The reaction Si-H + HBr → Si-Br + H2 of one molecule with one Si-H bond in hydrogenated amorphous silicon nitride (SiN:H) with 20% H (modelled as Si44N62H26) (at one 1.48 Å bond picked for a low transition state, with the attacked Si bonded to H at 1.48, N at 1.72, N at 1.73 and N at 1.75 Å, and the leaving H to 1 Si) was studied in r2SCAN+rVV10 (remark: the glass is a bond-switching model), where its zero-point vibrational energy correction for the pre-reactive complex with respect to the separated molecule and glass equals 0.05 eV, its zero-point energy correction to the transition-state energy relative to the free gas and the empty glass equals -0.01 eV and its change in zero-point energy on reaction, from the free gas and the empty glass to the reacted glass and the free by-product equals -0.10 eV.

The reaction Si-N + H2 → Si-H + H-N of one molecule with one Si-N bond in non-crystalline SiBCN with 8 atom % H (represented by Si28B24N54C8H10) (one representative scissile bond (1.77 Å), attacked Si centre bound to 4 N, leaving-group N bound to 1 B and 2 Si at 110° and 130° to the scissile bond) was studied in r2SCAN+rVV10 (remark: the glass is a bond-switching model; this glass's gap and easiest reactions may be those of defects), where its zero-point vibrational energy correction for the pre-reactive complex with respect to the separated molecule and glass equals 0.06 eV.

Within r2SCAN+rVV10, the reaction Si-CH3 + NH3 → Si-NH2 + CH4 of one molecule with one Si-CH3 bond in organosilicate glass (SiCOH) with one methyl group to three Si (modelled as Si30C10O55H30) (at one 1.83 Å bond picked as typical, with the attacked Si bonded to 3 O and 1 C, and the leaving C to 3 H and 1 Si at angles of 110°, 111° and 111° to the bond) (remark: the glass is a bond-switching model) is found to have a zero-point vibrational energy correction for the pre-reactive complex with respect to the separated molecule and glass of 0.04 eV, a zero-point energy correction to the transition-state energy relative to the free gas and the empty glass of -0.05 eV and a change in zero-point energy on reaction, from the free gas and the empty glass to the reacted glass and the free by-product of -0.02 eV.

Within r2SCAN+rVV10, the reaction Si-O + HF → Si-F + H-O of one molecule with one Si-O bond in densified amorphous SiO2 (at one 1.64 Å bond picked for a low product, with the attacked Si bonded to 4 O, and the leaving O to 2 Si at an angle of 123° to the bond) (remark: the glass is a bond-switching model) is found to have a zero-point vibrational energy correction for the pre-reactive complex with respect to the separated molecule and glass of 0.09 eV and a zero-point vibrational energy correction to the reaction energy (isolated molecule and bare glass as reactants) of 0.11 eV.

Within r2SCAN+rVV10, the reaction Si-C + H2O → Si-OH + H-C of one molecule with one Si-C bond in a-SiCN:H with 39 at.% H (modeled as Si36N22C28H54) (single site selected for a low product, r(Si–C) = 1.89 Å, 1 H + 1 N + 2 C on the attacked Si, 1 H + 3 Si on the leaving C, angles to the bond 90°/110°/146°) (remark: the glass is a bond-switching model) is found to have a zero-point vibrational energy correction for the pre-reactive complex with respect to the separated molecule and glass of 0.04 eV, a zero-point energy correction to the transition-state energy relative to the free gas and the empty glass of -0.06 eV and a zero-point vibrational energy correction to the reaction energy (isolated molecule and bare glass as reactants) of 0.09 eV.

The reaction Hf-O + H2O → Hf-OH + H-O of one molecule with one Hf-O bond in amorphous phase of HfO2 (for cleavage of one 2.08 Å bond selected for a low transition-state energy, where the attacked Hf has 6 O neighbors and the departing O has 3 Hf neighbors, with angles of 106° and 147° to the bond at that O) was studied in r2SCAN+rVV10 (remark: a learned potential made the glass; other bonds change too), where its zero-point vibrational energy correction for the pre-reactive complex with respect to the separated molecule and glass equals 0.12 eV.

Within r2SCAN+rVV10, the reaction Mg-O + H2O → Mg-OH + H-O of one molecule with one Mg-O bond in amorphous phase of MgAl2O4 (at one 2.14 Å bond picked for a low product, with the attacked Mg bonded to 5 O, and the leaving O to 2 Al and 2 Mg at angles of 106°, 116° and 130° to the bond) (remark: a learned potential made the glass; other bonds change too; includes a lasting rearrangement of the glass) is found to have a zero-point vibrational energy correction for the pre-reactive complex with respect to the separated molecule and glass of 0.11 eV, a zero-point energy correction to the transition-state energy relative to the free gas and the empty glass of 0.11 eV and a zero-point vibrational energy correction to the reaction energy (isolated molecule and bare glass as reactants) of 0.13 eV.

Within r2SCAN+rVV10, the reaction Al-N + H2O → Al-OH + H-N of one molecule with one Al-N bond in amorphous phase of AlN (for one 2.04 Å bond chosen for a low-energy transition state, attacked Al bonded to 4 N, leaving N bonded to 4 Al at 87°, 114° and 116° to that bond) (remark: a learned potential made the glass) is found to have a zero-point vibrational energy correction for the pre-reactive complex with respect to the separated molecule and glass of 0.12 eV and a zero-point energy correction to the transition-state energy relative to the free gas and the empty glass of 0.09 eV.

Within r2SCAN+rVV10, the reaction P=O + H2O → P(OH)-OH of one molecule with one P=O bond in B/P co-doped amorphous silica (3 B and 2 P per 14 Si, Si28B6P4O75 supercell) (at one representative 1.45 Å bond, attacked P with P–O bond lengths of 1.45, 1.56, 1.57 and 1.61 Å, double-bonded O bound to 1 P) (remark: the glass is a bond-switching model) is found to have a zero-point vibrational energy correction for the pre-reactive complex with respect to the separated molecule and glass of 0.11 eV, a zero-point energy correction to the transition-state energy relative to the free gas and the empty glass of 0.00 eV and a zero-point vibrational energy correction to the reaction energy (isolated molecule and bare glass as reactants) of 0.15 eV.

Within r2SCAN+rVV10, the reaction Zr-O + H2 → Zr-H + H-O of one molecule with one Zr-O bond in amorphous phase of ZrO2 (attack on the Zr of an ZrO7 unit at one 2.01 Å bond chosen for a low saddle point, leaving O shared by 2 Zr with a bridging angle of 150°) (remark: a learned potential made the glass) is found to have a zero-point vibrational energy correction for the pre-reactive complex with respect to the separated molecule and glass of 0.12 eV.

Within r2SCAN+rVV10, the reaction Si-O + HBr → Si-Br + H-O of one molecule with one Si-O bond in organosilicate glass (SiCOH) with 25% of the bridging O atoms replaced by CH2 (Si32C16O48H32 supercell) (one site picked for a low-lying TS, d(Si–O) = 1.63 Å, ∠Si–O–Si = 130°, attacked Si bound to 3 O + 1 C, leaving O to 2 Si) (remark: the glass is a bond-switching model) is found to have a zero-point vibrational energy correction for the pre-reactive complex with respect to the separated molecule and glass of 0.04 eV.

The reaction Si-CH3 + HCl → Si-Cl + CH4 of one molecule with one Si-CH3 bond in hydrogenated amorphous silicon carbide (SiC:H) with 42% H (modelled as Si40C44H60) (at one 1.89 Å bond picked as typical, with the attacked Si bonded to 3 C and 1 Si, and the leaving C to 3 H and 1 Si at angles of 107°, 107° and 119° to the bond) was studied in r2SCAN+rVV10 (remark: the glass is a bond-switching model), where its zero-point vibrational energy correction for the pre-reactive complex with respect to the separated molecule and glass equals 0.04 eV and its change in zero-point energy on reaction, from the free gas and the empty glass to the reacted glass and the free by-product equals 0.07 eV.

The reaction Si-CH3 + H2S → Si-SH + CH4 of one molecule with one Si-CH3 bond in methyl-terminated OSG (SiCOH) with Me/Si ≈ 0.67 (Si27C18O45H54 cell) (attack at the Si of one SiO3C1 unit, 1.83 Å bond picked for low saddle-point energy, leaving C attached to 3 H and 1 Si at 111°, 111° and 111° to this bond) was studied in r2SCAN+rVV10 (remark: the glass is a bond-switching model), where its zero-point vibrational energy correction for the pre-reactive complex with respect to the separated molecule and glass equals 0.07 eV, its zero-point energy correction to the transition-state energy relative to the free gas and the empty glass equals 0.02 eV and its change in zero-point energy on reaction, from the free gas and the empty glass to the reacted glass and the free by-product equals 0.08 eV.

Within r2SCAN+rVV10, the reaction Si-N + NH3 → Si-NH2 + H-N of one molecule with one Si-N bond in amorphous SiOCN with 11% H (modelled as Si40O40N18C10H14) (at one 1.77 Å bond picked as typical, with the attacked Si bonded to 1 O and 3 N, and the leaving N to 3 Si at angles of 119° and 122° to the bond) (remark: the glass is a bond-switching model) is found to have a zero-point vibrational energy correction for the pre-reactive complex with respect to the separated molecule and glass of 0.09 eV and a zero-point vibrational energy correction to the reaction energy (isolated molecule and bare glass as reactants) of 0.12 eV.

Within r2SCAN+rVV10, the reaction Si-O + HF → Si-F + H-O of one molecule with one Si-O bond in amorphous phase of Al2SiO5 (one scissile bond (1.57 Å, chosen for a low TS), attacked Si center bound to 4 O, leaving-group O to 1 Si and 1 Al at 121° to the scissile bond) (remark: a learned potential made the glass; other bonds change too) is found to have a zero-point vibrational energy correction for the pre-reactive complex with respect to the separated molecule and glass of 0.08 eV.

The reaction Si-F + HF → Si-F + HF of one molecule with one Si-F bond in FSG (SiOF) with 7 at.% F (modeled as Si36F8O68) (at one 1.58 Å bond picked for a low transition state, with the attacked Si bonded to F at 1.58, O at 1.60, O at 1.61 and O at 1.61 Å, and the leaving F to Si at 1.58 Å, the 1st of 2 such) was studied in r2SCAN+rVV10 (remark: the glass is a bond-switching model), where its zero-point vibrational energy correction for the pre-reactive complex with respect to the separated molecule and glass equals 0.07 eV and its zero-point energy correction to the transition-state energy relative to the free gas and the empty glass equals 0.00 eV.

The reaction Ti-O + H2O → Ti-OH + H-O of one molecule with one Ti-O bond in amorphous TiO2 (at one 2.02 Å bond picked as typical, with the attacked Ti bonded to 6 O, and the leaving O to 3 Ti at angles of 101° and 138° to the bond) was studied in r2SCAN+rVV10 (remark: a learned potential made the glass; other bonds change too), where its zero-point vibrational energy correction for the pre-reactive complex with respect to the separated molecule and glass equals 0.10 eV.

Within r2SCAN+rVV10, the reaction Ga-O + H2O → Ga-OH + H-O of one molecule with one Ga-O bond in amorphous phase of Ga2O3 (for one 1.79 Å Ga–O bond selected for low product energy, attacked Ga coordinated by 4 O, leaving O by 2 Ga, Ga–O–Ga angle 103°) (remark: a learned potential made the glass; other bonds change too) is found to have a zero-point vibrational energy correction for the pre-reactive complex with respect to the separated molecule and glass of 0.08 eV.

The reaction Al-O + H2O → Al-OH + H-O of one molecule with one Al-O bond in amorphous phase of Zr2Al2O7 (at a representative 1.82 Å Al–O bond, with the attacked Al coordinated by 5 O, and the leaving O by 1 Al and 2 Zr at 108° and 136° to that bond) was studied in r2SCAN+rVV10 (remark: a learned potential made the glass; other bonds change too), where its zero-point vibrational energy correction for the pre-reactive complex with respect to the separated molecule and glass equals 0.10 eV.

The reaction Si-O + H2O → Si-OH + H-O of one molecule with one Si-O bond in amorphous phase of HfSiO4 (one representative site, d(Si–O) = 1.62 Å, ∠Si–O–Si = 140°, attacked Si bound to 4 O, leaving O to 2 Si) was studied in r2SCAN+rVV10 (remark: a learned potential made the glass; other bonds change too), where its zero-point vibrational energy correction for the pre-reactive complex with respect to the separated molecule and glass equals 0.12 eV and its zero-point vibrational energy correction to the reaction energy (isolated molecule and bare glass as reactants) equals 0.12 eV.

Within r2SCAN+rVV10, the reaction Si-O + HCl → Si-Cl + H-O of one molecule with one Si-O bond in carbon-doped oxide (SiCOH) with one CH3 per Si (amorphous Si22C22O33H66 model) (for a single site chosen for its low-energy product, bond length 1.65 Å, the Si under attack bound to 3 O and 1 C and the departing O to 2 Si at 128° to that bond) (remark: the glass is a bond-switching model) is found to have a zero-point vibrational energy correction for the pre-reactive complex with respect to the separated molecule and glass of 0.06 eV and a zero-point vibrational energy correction to the reaction energy (isolated molecule and bare glass as reactants) of 0.13 eV.

Within r2SCAN+rVV10, the reaction Si-O + HCl → Si-Cl + H-O of one molecule with one Si-O bond in amorphous silicon oxycarbide with 9% C and no H (modelled as Si42C10O64) (at one 1.66 Å bond picked as typical, with the attacked Si bonded to 3 O and 1 C, and the leaving O to 2 Si at an angle of 129° to the bond) (remark: the glass is a bond-switching model) is found to have a zero-point vibrational energy correction for the pre-reactive complex with respect to the separated molecule and glass of 0.05 eV, a zero-point energy correction to the transition-state energy relative to the free gas and the empty glass of 0.09 eV and a zero-point vibrational energy correction to the reaction energy (isolated molecule and bare glass as reactants) of 0.15 eV.

Within r2SCAN+rVV10, the reaction Si-O + HCl → Si-Cl + H-O of one molecule with one Si-O bond in phosphosilicate glass with one P to eight Si (modelled as Si32P4O74) (at one 1.63 Å bond picked as typical, with the attacked Si bonded to 4 O, and the leaving O to 2 Si at an angle of 156° to the bond) (remark: the glass is a bond-switching model) is found to have a zero-point vibrational energy correction for the pre-reactive complex with respect to the separated molecule and glass of 0.05 eV and a zero-point vibrational energy correction to the reaction energy (isolated molecule and bare glass as reactants) of 0.15 eV.

Within r2SCAN+rVV10, the reaction Si-O + HCl → Si-Cl + H-O of one molecule with one Si-O bond in amorphous phase of Si2N2O (single site chosen for a low-energy TS and product: bond length 1.63 Å, Si under attack bound to 3 O and 1 N, departing O bound to 2 Si with a bond angle of 120°) (remark: a learned potential made the glass) is found to have a zero-point vibrational energy correction for the pre-reactive complex with respect to the separated molecule and glass of 0.06 eV.

The reaction Al-N + H2O → Al-OH + H-N of one molecule with one Al-N bond in amorphous Al3O3N (at one 1.78 Å bond picked as typical, with the attacked Al bonded to 2 O and 2 N, and the leaving N to 4 Al at angles of 94°, 110° and 116° to the bond) was studied in r2SCAN+rVV10 (remark: a learned potential made the glass; other bonds change too), where its zero-point vibrational energy correction for the pre-reactive complex with respect to the separated molecule and glass equals 0.13 eV.

Within r2SCAN+rVV10, the reaction Si-C + H2O → Si-OH + H-C of one molecule with one Si-C bond in a-SiCN:H with 21 at.% H (modeled as Si46N32C26H28) (at one 1.92 Å bond picked for a low transition state, with the attacked Si bonded to 1 H, 1 N and 2 C, and the leaving C to 1 H and 3 Si at angles of 97°, 112° and 133° to the bond) (remark: the glass is a bond-switching model; this glass's gap and easiest reactions may be those of defects) is found to have a zero-point vibrational energy correction for the pre-reactive complex with respect to the separated molecule and glass of 0.09 eV and a zero-point vibrational energy correction to the reaction energy (isolated molecule and bare glass as reactants) of 0.14 eV.

The reaction Si-H + H2O → Si-OH + H2 of one molecule with one Si-H bond in a-Si:H with C_H = 10 at.% (simulation cell: H12Si108) (at one 1.5 Å bond picked for a low transition state, with the attacked Si bonded to H at 1.50, Si at 2.30, Si at 2.32 and Si at 2.32 Å, and the leaving H to 1 Si) was studied in r2SCAN+rVV10 (remark: a learned potential made the glass; some cells of the glass have a lower form), where its zero-point vibrational energy correction for the pre-reactive complex with respect to the separated molecule and glass equals 0.03 eV, its zero-point energy correction to the transition-state energy relative to the free gas and the empty glass equals -0.06 eV and its change in zero-point energy on reaction, from the free gas and the empty glass to the reacted glass and the free by-product equals -0.15 eV.

The reaction Si-N + H2 → Si-H + H-N of one molecule with one Si-N bond in silicon-rich hydrogenated amorphous silicon nitride (SiN:H) with 13% H (modelled as Si52N56H16) (at one 1.79 Å bond picked for a low transition state, with the attacked Si bonded to 2 N and 2 Si, and the leaving N to 3 Si at angles of 112° and 115° to the bond) was studied in r2SCAN+rVV10 (remark: the glass is a bond-switching model), where its zero-point vibrational energy correction for the pre-reactive complex with respect to the separated molecule and glass equals 0.12 eV.

Within r2SCAN+rVV10, the reaction Al-O + H2O → Al-OH + H-O of one molecule with one Al-O bond in amorphous phase of Al2O3 (one site selected for a low-lying transition state and product, d(Al–O) = 1.83 Å, ∠Al–O–Al = 118° and 148° involving this bond, attacked Al with 5 O neighbors, leaving O with 3 Al) (remark: a learned potential made the glass; other bonds change too; includes a lasting rearrangement of the glass) is found to have a zero-point vibrational energy correction for the pre-reactive complex with respect to the separated molecule and glass of 0.13 eV, a zero-point energy correction to the transition-state energy relative to the free gas and the empty glass of 0.10 eV and a zero-point vibrational energy correction to the reaction energy (isolated molecule and bare glass as reactants) of 0.09 eV.

The reaction Si-O + NH3 → Si-NH2 + H-O of one molecule with one Si-O bond in a-SiOₓ (x = 1.75, Si40O70 model) (one representative site, d(Si–O) = 1.61 Å, ∠Si–O–Si = 142°, attacked Si bound to 4 O, leaving O to 2 Si) was studied in r2SCAN+rVV10 (remark: the glass is a bond-switching model; other bonds change too), where its zero-point vibrational energy correction for the pre-reactive complex with respect to the separated molecule and glass equals 0.14 eV.

The reaction B-N + HF → B-F + H-N of one molecule with one B-N bond in a-BN (sp²) (for cleavage of one 1.46 Å bond selected for a low transition-state energy, where the attacked B has 3 N neighbors and the departing N has 3 B neighbors, with angles of 95° and 139° to the bond at that N) was studied in r2SCAN+rVV10 (remark: the glass is a bond-switching model), where its zero-point vibrational energy correction for the pre-reactive complex with respect to the separated molecule and glass equals 0.05 eV.

The reaction B-O + HF → B-F + H-O of one molecule with one B-O bond in borosilicate glass (Si30B8O72 model, Si:B = 15:4) (single representative site, bond length 1.36 Å, bond angle 145° at the leaving O, nearest neighbors 3 O for the attacked B and 1 B and 1 Si for the leaving O) was studied in r2SCAN+rVV10 (remark: the glass is a bond-switching model), where its zero-point vibrational energy correction for the pre-reactive complex with respect to the separated molecule and glass equals 0.08 eV.